Calculated properties

| Compound | Space group | Theory | V/N [Å³ per atom] |
|---|---|---|---|
| Hf₂Mo₂CN₂ | Imm2, no. 44 | HISS | 12.0 |